DFT results

compound	functional	remark	result
amorphous Hf78Si9Ge5Te8 oxide	r²SCAN+rVV10	a learned potential made the glass	density 8.107 g/cm³; Young's modulus 129 GPa; mean coordination of the cations 5.84; mean bond length 2.059 Å; formation energy -3.33 eV/atom
a-Fe32B30Co26Zr12	DFT (r2SCAN)	a learned potential made the glass	density 7.314 g/cm³; mean coordination 11.7; mean bond length 2.470 Å; formation energy -0.135 eV/atom
melt-quenched amorphous Ge15S77Te8	r²SCAN with HSE06's shift	a learned potential made the glass; this method failed a lab check: Tauc gap, between like materials	theoretical Tauc gap 2.00 eV
melt-quenched amorphous 80SiO2-14.3La2O3-5.7ZrO2 (mol%)	r²SCAN with HSE06's shift	a learned potential made the glass	refractive index at 633 nm 1.670